First-principles data

Task: estimate the r2SCAN meta-GGA result for rhombohedral BiAlO3 (R3c).
Answer: volume 11.1 Å³/atom

Task: estimate the r2SCAN meta-GGA result for SnCN2 (R-3m).
Answer: volume 16.2 Å³/atom